crystal  space group  case  theory  remark  electron effective mass m* [mₑ]  experiment
ordered Ag$_{2}$CdSn$_{0.5}$Ge$_{0.5}$S$_{4}$  Pm  -  SCAN  -  0.14  -
high tridymite (SiO$_{2}$)  -  -  rSCAN  -  0.59  SiO2 (amorphous): electron mass 0.5 m_e (film, tunnelling effective mass, thermally grown thin oxide, Fowler-Nordheim tunnelling)
Na$_{3}$TeF  Pm$\bar{3}$m  (001) plane strained biaxially by +1.5%, remaining dimensions unchanged  LDA  -  0.22  -
Na3ClBr2  P-3m1  -  LDA  -  0.32  -
SrBi2O4  C2/m  at 2 GPa  r2SCAN+D3(BJ)  -  0.45  -
Zn$_{2}$HgS$_{2}$Se  R3m  -  EV93  -  0.13  -
ScBiS3  R3c  -1% biaxial strain in the (0001) plane  PBEsol  -  0.66  -
C$_{7}$F$_{5}$N  Pc  -  HSE06+D3  doubtful  8.54  -
InLaS$_{2}$  R$\bar{3}$m  +1.5% isotropic strain within the (0001) plane  HSE06  -  0.96  -
NbBiO$_{4}$  Cmc2$_{1}$  -  WC  doubtful  0.91  -
ordered Cs$_{1.5}$Rb$_{0.5}$O  P$\bar{4}$m2  -  r2SCAN  -  0.37  -
BSe  R$\bar{3}$m  under 2 GPa  PBEsol+D3  -  0.32  -
C12H10Cl2HgN2O4  P-1  -1.5% biaxial strain in the (001) plane  rVV10  -  4.37  -
Sr3ZrTi2O9  P-3m1  -  PBEsol  -  0.57  -
Cu$_{3}$ClI$_{2}$  Imm2  -  r2SCAN  -  0.21  -
ScAgSe$_{2}$  Ama2  -  PBEsol  -  3.28  -